Simulation summary

According to LAK ΔSCF on r2SCAN geometries, an O atom (neighbours Ga at 1.89 Å (which has 4 O), Zn at 2.04 Å (4 O), In at 2.19 Å (5 O), In at 2.36 Å (6 O)) in amorphous form of InGaZnO₄ (non-defective cell, melt-quench realization 1) (remark: not checked against measurements; a learned potential made the glass) has a core-level O 1s binding-energy shift (relative to its element's mean in the defect-free film) of 0.30 eV.
According to scalar-relativistic Hartree-Fock, a free pair of neutral argon and copper atoms (lowest-lying state found, central collision (b = 0), energy in the centre-of-mass frame) (remark: not checked against measurements) has a distance of closest approach (at 1 eV) of 2.268 Å, a distance of closest approach (at 3 eV) of 1.818 Å, a distance of closest approach (at 10 eV) of 1.485 Å, a distance of closest approach (at 30 eV) of 1.213 Å, a distance of closest approach (at 100 eV) of 0.922 Å and a distance of closest approach (at 300 eV) of 0.701 Å.
At the hybrid DFT (HSE06) level, an aluminum–oxygen divacancy in theta-Al₂O₃ in C2/m (ground-state structure at each charge state q) (remark: not checked against measurements) shows a change in formation energy at a hydrostatic volume change of -1.5% (charge -1, Fermi level at the valence band top) of -56 meV, a change in formation energy at a hydrostatic volume change of +1.5% (charge -1, Fermi level at the valence band top) of 36 meV, a change in formation energy at -2% biaxial strain in the (001) plane (charge -1, Fermi level at the valence band top) of -445 meV, a change in formation energy at +2% biaxial strain in the (001) plane (charge -1, Fermi level at the valence band top) of 303 meV, a change in formation energy at -1% strain under uniaxial stress along [100] (charge -1, Fermi level at the valence band top) of 13 meV and a change in formation energy at +1% strain under uniaxial stress along [100] (charge -1, Fermi level at the valence band top) of -19 meV.
According to DFT (r2SCAN), an O atom (bonded to 1 Ga and 2 Zn; 2.49 Å from the defect) at an O vacancy holding one H (charge -1; as H on metal; the missing O was bonded to 1 Ga and 3 Zn; nearest metals Zn at 1.4 Å, Zn at 1.9 Å, Zn at 2.0 Å, Ga at 2.3 Å and Zn at 3.3 Å) in amorphous Ga-Zn oxide (Ga:Zn = 1:5) (remark: such values missed their lab check; a learned potential made the glass; it may ionize in a larger cell; metals trap two of the electrons, and in HSE06 such forms are almost never as stable as charge +1) has a quadrupole coupling C_Q of ¹⁷O of 3.39 MHz and a field-gradient asymmetry η of 0.33.
According to hybrid DFT (HSE06), a regular O atom near the interface of amorphous Al2O3 on amorphous InGa3Zn2O8 (0.8 Å into the amorphous InGa3Zn2O8 from interface 2, total charge +1, reaction: O-H → H on another O, sought towards the channel's middle) (remark: one path at one site in one model; an end point may not be fully relaxed; a higher saddle may be missing; the path dips below its start; the reactants have a lower arrangement; not checked against measurements) has a forward barrier of 0.24 eV.
At the r2SCAN-D4/SMD//B3LYP-D4 with no outer waters level, the aqueous conversion of [ZrCl(OH)2(H2O)3]⁺ (distorted octahedral, singlet) to [ZrCl(OH)2(H2O)4]⁺ (capped octahedral, singlet) (balanced by liquid water) (remark: not checked against measurements) shows a standard Gibbs energy change at 25 °C of 19.5 kJ/mol.
At the r2SCAN ΔSCF on r2SCAN+rVV10 geometries level, a surface Rh atom (bonded to H and 9 Rh; level with the adsorbate-free surface's top heavy atom; one of 4 alike) beside reacted SiH2Cl2 (split into Cl2Si (on Rh) and 2 × H (on Rh)) on clean Rh(111) (at a coverage of 1.01/nm²) (remark: its lab check passed, but had no case like this; other products may be lower) shows a core-level Rh 3d5/2 binding energy (from the Fermi level, calibrated to one measured line) of 306.80 eV, a core-level Rh 3d5/2 binding-energy shift (relative to the substrate's own line) of -0.42 eV, an initial-state part of the Rh 3d5/2 shift (relative to the substrate's own line) of -0.47 eV and a final-state (screening) part of the Rh 3d5/2 shift (relative to the substrate's own line) of 0.05 eV.
According to r2SCAN+rVV10, a free-standing rock-salt (Fm-3m) MgO(100) slab with 8 cation layers (2×2 cell, with 1 × (O replaced by 2 Cl) on each face per 35 Å² cell) (remark: not checked against measurements) has a surface stress along the cell's 5.92 Å edge (positive if tensile) of 1.07 N/m, a surface stress perpendicular to the cell's 5.92 Å edge (positive if tensile) of 1.07 N/m and a magnitude of the shear surface stress along the cell's 5.92 Å edge of 0.00 N/m.
At the HISS level, beryllium on the hafnium site in monoclinic HfO₂ in P2₁/c (spin-polarized, total moment 0 μB at charge state 0 and 1 μB at charge state -1, not the lowest-energy structure but a metastable one at charge state -1) (remark: it has rearranged away from the named sites; the same atoms are lower as another defect; a lower electronic state was found; one charge is never the lowest (negative U); one vibration describes it poorly; such values missed their lab check) shows a Huang Rhys factor (charge 0, from the geometry of charge -1) of 40, an effective phonon energy (charge 0, along the 0/-1 configuration coordinate) of 97 meV, a Huang Rhys factor (charge -1, from the geometry of charge 0) of 130 and an effective phonon energy (charge -1, along the 0/-1 configuration coordinate) of 33 meV.
According to rev-vdW-DF2, the elementary step SiHF₃* → SiF₃* + H* at the Co/Si-terminated (100) surface of CoSi has a Si-H distance in the transition state (breaking bond) of 2.23 Å, a magnitude of the transition state's imaginary frequency (rigid slab) of 321 cm-1, a net Bader charge on the adsorbate in the transition state of -0.25 e and a zero-point correction to the forward barrier of -0.06 eV.
At the LAK on r2SCAN geometries level, an O atom (bonded to 3 In; 2.62 Å from the defect) at interstitial H (charge -1; as H on metal; nearest metals In at 2.0 Å, Ga at 2.1 Å, In at 2.2 Å, Ga at 2.6 Å and Ga at 3.0 Å) in amorphous In-Ga-Zn oxide (In:Ga:Zn = 2:2:1) (remark: such values missed their lab check; a learned potential made the glass; usually not the lowest form at this charge) shows a quadrupole coupling C_Q of ¹⁷O of 4.63 MHz.
According to RPBE-D3//r2SCAN+rVV10, GaMe3 adsorbed on Si0.5Ge0.5(100), with OH on each dimer's Si and H on its Ge, on alternate sides of the row (0.82 intact molecules per nm²) (remark: not checked against measurements; one random arrangement of the alloy) has an adsorption energy (negative if bound) of -0.80 eV.
According to DFT (r2SCAN), C migration by the interstitial mechanism in HfZrO4 in Pc (an ordered alloy, path: the lowest for long-range travel along one line, charge +4) (remark: a rival form or path lies close; not checked against measurements) has a migration volume (positive if pressure raises the barrier) of -3.2 Å³, a slope of the migration barrier with tensile biaxial strain in the (001) plane of 34 meV/% and a slope of the migration barrier with tensile strain under uniaxial stress along [100] of 28 meV/%.
According to r2SCAN+rVV10, MoCl5 adsorbed on a full inhibitor layer of methanesulfonic acid (bound by MeSO3H + OH* → CH3SO3* + H2O; 3.4 per nm²), less one molecule per cell, on OH-terminated amorphous SiO₂ (4.1 OH nm⁻²) (1.45 nm² of surface per supercell) (remark: not checked against measurements; one patch of a glass that a learned potential made; the slab has a lower form) has a molecular adsorption energy (negative if bound) of -0.96 eV.
According to transition-state theory on r2SCAN+rVV10, the reaction MoO2Cl2 → MoO2Cl* + Cl* at a full inhibitor layer of butylphosphonic acid (bound by BuPO3H2 → PC4H10O3* + ½ H2; 5.9 per nm²) on bare Mo(110) (1.54 nm² cell, gas at 10 Pa) (remark: not checked against measurements; from a constrained structure, not a true saddle; its electronic state is in doubt; the adsorbed precursor is ionized, so this holds only at about one per cell; the inhibitors move aside, over an unknown barrier; with estimated vibrations) has a log10 of the prefactor of the reaction from the adsorbed state in s⁻¹ (400 °C) of 11.5 and a log10 of the rate constant of the reaction from the adsorbed state in s⁻¹ (400 °C) of -29.6.
According to hybrid DFT (HSE06), diffusion of interstitial nitrogen in diamond cubic Si in Fd3̄m (path: the lowest for long-range travel, charge -1) (remark: the same calculation in r2SCAN missed its lab check) has a migration volume (positive if pressure raises the barrier) of -8.2 Å³, a slope of the migration barrier with tensile biaxial strain in the (001) plane (minimum over orientations) of -44 meV/%, a slope of the migration barrier with tensile biaxial strain in the (001) plane (maximum over orientations) of 279 meV/%, a slope of the migration barrier with tensile strain under uniaxial stress along [110] (minimum over orientations) of -21 meV/% and a slope of the migration barrier with tensile strain under uniaxial stress along [110] (maximum over orientations) of 207 meV/%.
According to r2SCAN-D4//ωB97X-D3(BJ), gaseous MeOCH2CH2OMe (name: 1,2-dimethoxyethane) (remark: this method's mean absolute error is over its lab check's limit) has a vertical ionization energy of 8.93 eV.
According to DFT (LDA), polar orthorhombic (Pca21) Hf0.5Zr0.5O2 with La on 6.25% of the cation sites and Ta on 6.25% of the cation sites ((001) film at -2% biaxial strain, one quasi-random Hf14Zr14La2Ta2O64 cell, single domain, axis 1 the long one and 3 along the polarization as counted from fluorite) (remark: not checked against measurements) has a piezoelectric constant d33,f of a clamped film (along its normal) of -3.16 pm/V.
At the ωB97M-V without VV10//ωB97X-D3(BJ) level, gaseous Mo(CO)2(NO) (name: dicarbonyl(nitrosyl)molybdenum) shows a dipole moment of 5.20 D.
According to r2SCAN+rVV10, the etch step (*N)2(*NH)SiF + HF(g) → (*N)2SiF2···*NH2 (HF adding across the Si-N back bond (to *NH); biaxially strained by +4%) on β-Si₃N₄(0001) with surface group densities of 6.0 nm⁻² for NH₂ and 6.0 nm⁻² for NH (simulation box with 1.62 nm² in-plane area) (remark: this method missed its lab check on barriers; a higher saddle may lie on the way) has an activation barrier (from the adsorbed state) of 1.16 eV, a transition-state energy (relative to the separated reactants) of 0.42 eV and a reverse barrier of 0.40 eV.
At the a collision-limit estimate on r2SCAN-D4//PBE0-D3(BJ) level, the gas-phase reaction BaI2 → BaI + I (remark: not checked against measurements) shows a log10 of an upper bound on the high-pressure rate constant in s⁻¹ (200 °C) of -24.9, a log10 of an upper bound on the high-pressure rate constant in s⁻¹ (300 °C) of -17.9 and a log10 of an upper bound on the high-pressure rate constant in s⁻¹ (400 °C) of -12.9.
According to transition-state theory on r2SCAN-D4//PBE0-D3(BJ), the gas-phase reaction PEt3 + H2O → PEt2(OH) + C2H6 (remark: not checked against measurements; the barrier from the reactants' complex may be much higher) has a log10 of the rate per molecule in s⁻¹ under 100 Pa of the co-reactant (200 °C) of -28.4, a log10 of the rate per molecule in s⁻¹ under 100 Pa of the co-reactant (300 °C) of -23.0 and a log10 of the rate per molecule in s⁻¹ under 100 Pa of the co-reactant (400 °C) of -19.1.
According to RPBE//r2SCAN+rVV10, TiBr4 adsorbed on clean Cu(111) (0.88 nm² of surface per supercell) (remark: not checked against measurements) has a molecular adsorption energy (negative if bound) of 0.53 eV.
According to hybrid DFT (HSE06), arsenic on the zinc site in wurtzite ZnO in P6₃mc (ground-state structure at each charge state q) (remark: not checked against measurements) has a change in formation energy at a hydrostatic volume change of -1.5% (charge +1, Fermi level at the valence band top) of 101 meV, a change in formation energy at a hydrostatic volume change of +1.5% (charge +1, Fermi level at the valence band top) of -105 meV, a change in formation energy at -2% biaxial strain in the (001) plane (charge +1, Fermi level at the valence band top) of -2 meV, a change in formation energy at +2% biaxial strain in the (001) plane (charge +1, Fermi level at the valence band top) of -15 meV, a change in formation energy at -1% strain under uniaxial stress along [100] (charge +1, Fermi level at the valence band top) of 18 meV and a change in formation energy at +1% strain under uniaxial stress along [100] (charge +1, Fermi level at the valence band top) of 14 meV.
According to r2SCAN on r2SCAN+rVV10 geometries, a C atom (bonded to H, 2 C and Ru, and to 3 Ru of the surface) of intact adsorbed Ru(EtCp)2 on clean Ru(0001) (at a coverage of 0.99/nm²) (remark: at best metastable, as a reacted form is lower) has a Bader charge of C (ground state) of -0.29 e, a Bader charge of C (with the core hole, counting its charge) of -1.17 e and an adsorbate's gain of Bader electrons with the core hole (which overstates the charge transfer) of 0.73.
According to B3LYP-D4/C-PCM with 12 explicit outer waters, C₄H₆NO₄⁻ in water (singlet, protonated at amine N; ligand, in any protonation state: L-aspartate) has a mean number of hydrogen bonds donated to the outer waters of 1.7 and a mean number of hydrogen bonds accepted from the outer waters of 7.3.
According to LAK + Boltzmann transport with a constant mean free path, Nb₇B₆C₃ in Cmmm (after r2SCAN structural relaxation, unit cell with a < c < b) (remark: the same calculation in r2SCAN missed its lab check; so anisotropic that a polycrystal's value can lie far from the mean) has an ordinary weak-field Hall coefficient at 295 K (negative if electron-like) (field along a) of -5.45 ×10⁻¹⁰ m³/C, an ordinary weak-field Hall coefficient at 295 K (negative if electron-like) (field along b) of -9.51 ×10⁻¹⁰ m³/C, an ordinary weak-field Hall coefficient at 295 K (negative if electron-like) (field along c) of -3.12 ×10⁻¹⁰ m³/C and an ordinary weak-field Hall coefficient at 295 K (negative if electron-like) (averaged over directions) of -6.03 ×10⁻¹⁰ m³/C.
According to r2SCAN+rVV10, antipolar orthorhombic (Pbca) HfO₂ doped with 12.5 cat.% Sc, charge-compensated by oxygen vacancies on 3.12% of the O sites (fully relaxed, single Hf₂₈Sc₄O₆₂ SQS) has a mean Bader charge of Sc of 2.13 e, a mean Bader charge of Hf of 2.72 e and a mean Bader charge of O of -1.37 e.
According to B3LYP-D4/C-PCM with no outer waters, aqueous [Fe(C2H3N3)(OH)(H2O)4]²⁺ (octahedral, sextet, ligand bound by 1 ring N, protonated at ring N; ligand, in any protonation state: 1,2,3-triazole) has a bond length from Fe to the ligand's ring N of 2.121 Å, a bond length from Fe to hydroxide of 1.826 Å, a shortest bond length from Fe to water of 2.094 Å and a longest bond length from Fe to water of 2.162 Å.
At the HSE06-D3(BJ) on r2SCAN+rVV10 geometries level, one Xe atom on free-standing monolayer h-BN with a triangular nine-atom hole (six B and three N) whose 9 rim atoms each carry one H (bound by physisorption) shows a calculated gap between the filled and empty levels at Γ (in a periodic sheet of 96 atoms) of 5.29 eV.
According to DFT (r2SCAN), an O atom (bonded to 3 Ga at 1.81 to 2.04 Å) in amorphous In-Ga-Zn-O (In:Ga:Zn = 1:2:1) (non-defective cell, melt-quench realization 2) (remark: such values missed their lab check; a learned potential made the glass) has a quadrupole coupling C_Q of ¹⁷O of 5.51 MHz and a field-gradient asymmetry η of 0.48.
According to ωB97M-V/SMD//B3LYP-D4, HCl-mediated Ge–O cleavage of Ge(OH)₃-OSiH₃ in water (cluster model for the oxide of SiGe) (associative reaction path, 1 M etchant as a preformed complex, 3 added explicit waters) (remark: this method missed its lab check; the change with temperature is unreliable) has a Gibbs energy barrier at 80 °C (largest rise from the reactants or any minimum reached first) of 40.3 kJ/mol and a log10 of the Eyring rate per bond in s⁻¹ (80 °C, 1 mol/L of preassociated etchant) of 6.9.